Calculated properties

Crystal & System & Theory & Remark & Reaction threshold energy from thermochemistry at 0 K [eV] \\
\hline
dissociative ionization of gaseous ZrCl4(C2H4) by electron impact to give ZrCl4 + C2H4⁺ + 2 e⁻ & - & PBE0-D3(BJ)//ωB97X-D3(BJ) & not checked against measurements & 10.43 \\
the gas-phase dissociative electron attachment e⁻ + AuCl(PMe3) → Au(PMe3) + Cl⁻ & - & B2GP-PLYP-D3(BJ)//ωB97X-D3(BJ) & not checked against measurements & 1.15 \\
gas-phase dissociative ionization e⁻ + CF3CF2CHF2 → n-C3F7⁺ + H + 2 e⁻ & parent molecule: 1,1,1,2,2,3,3-heptafluoropropane & PBE0-D3(BJ)//ωB97X-D3(BJ) & - & 13.32 \\
the gas-phase dissociative electron attachment e⁻ + Se(OH)2 → Se(OH) + OH⁻ & - & B2GP-PLYP-D3(BJ)//ωB97X-D3(BJ) & not checked against measurements & 1.07 \\
gas-phase dissociative ionization e⁻ + RuCpCl → RuCp⁺ + Cl + 2 e⁻ & - & PBE0-D3(BJ)//ωB97X-D3(BJ) & not checked against measurements & 10.62 \\
dissociative electron ionisation of an isolated WO2Cl molecule into WOCl⁺, atomic oxygen and 2 outgoing electrons & - & CCSD(T)//ωB97X-D3(BJ) & not checked against measurements; some of this molecule's thresholds have a large triples correction & 15.64 \\
the gas-phase dissociative ionization e⁻ + Rh(Me-amd)(C2H4) → Rh(C2H4) + Me-amd⁺ (rearranged) + 2 e⁻ & Me-amd: N,N'-dimethylacetamidinato & PBE0-D3(BJ)//ωB97X-D3(BJ) & not checked against measurements & 11.21 \\
dissociative ionization of gaseous CuCl(N2) to CuCl⁺ + N2 + 2e⁻ by electron impact & - & PBE0-D3(BJ)//ωB97X-D3(BJ) & not checked against measurements & 11.05 \\
dissociative electron capture by gaseous IrH2Cl2 to give IrHCl2 + H⁻ & - & r2SCAN-D4//ωB97X-D3(BJ) & not checked against measurements & 2.06 \\
polar dissociation of an isolated TaOF molecule to TaO⁺ and F⁻ by electron impact & - & CCSD(T)//ωB97X-D3(BJ) & not checked against measurements & 10.50 \\
gas-phase dissociative electron attachment e⁻ + WCl5(SMe2) → WCl5⁻ + Me2S & - & ωB97M-V//ωB97X-D3(BJ) & not checked against measurements; far from the other functionals & -2.61 \\
polar dissociation of an isolated WS2 molecule to WS⁺ and S⁻ by electron impact & - & PBE0-D3(BJ)//ωB97X-D3(BJ) & not checked against measurements; a ground state's spin is unsure & 10.61 \\
gas-phase dissociative electron attachment e⁻ + Ge(NMe2)3 → Ge(NMe2)2⁻ + NMe2 & - & PBE0-D3(BJ)//ωB97X-D3(BJ) & not checked against measurements & 0.94 \\
dissociative electron capture by gaseous YF2 to give YF + F⁻ & - & r2SCAN-D4//ωB97X-D3(BJ) & not checked against measurements & 3.45 \\
the gas-phase ion-pair formation e⁻ + RhClBr → RhBr⁺ + Cl⁻ + e⁻ & - & ωB97M-V//ωB97X-D3(BJ) & not checked against measurements & 8.17 \\
gas-phase formation of a rearranged SiH3O⁺ ion via e⁻ + SnCl3(OSiH3) → SnCl3 + SiH3O⁺ + 2e⁻ & - & ωB97M-V//ωB97X-D3(BJ) & not checked against measurements & 9.90 \\
gas-phase electron-impact dissociative ionization YI2 + e⁻ → I⁺ + YI + 2e⁻ & - & r2SCAN-D4//ωB97X-D3(BJ) & not checked against measurements; includes a large, rough spin-orbit shift & 14.39 \\
polar dissociation of an isolated RuH2F2 molecule to RuHF2⁺ and H⁻ by electron impact & - & ωB97M-V//ωB97X-D3(BJ) & not checked against measurements & 12.18 \\
the gas-phase dissociative ionization e⁻ + C2F5CN → C2F5 + CN⁺ + 2 e⁻ & parent molecule: pentafluoropropionitrile & PBE0-D3(BJ)//ωB97X-D3(BJ) & - & 18.65 \\
the gas-phase dissociative electron attachment e⁻ + IF7 → IF6 + F⁻ & - & ωB97M-V//ωB97X-D3(BJ) & not checked against measurements; unsure, as CCSD(T) disagrees & -1.84 \\
the gas-phase dissociative ionization e⁻ + Nb(SH) → Nb⁺ + SH + 2 e⁻ & - & ωB97M-V//ωB97X-D3(BJ) & not checked against measurements; an atom's spin-orbit lowering may be too small & 10.10 \\
gas-phase dissociative electron attachment e⁻ + W(vinyl)Cl5 → WCl5 + C2H3⁻ & - & PBE0-D3(BJ)//ωB97X-D3(BJ) & not checked against measurements & 0.89 \\
gas-phase formation of the bare Rh⁺ ion via e⁻ + Rh(OH) → Rh⁺ + OH + 2e⁻ & - & PBE0-D3(BJ)//ωB97X-D3(BJ) & not checked against measurements; an atom's spin-orbit lowering may be too small & 10.44 \\
the gas-phase dissociative ionization e⁻ + AlH(OMe)2 → Al(OMe)2⁺ + H + 2 e⁻ & - & ωB97M-V//ωB97X-D3(BJ) & not checked against measurements & 10.46 \\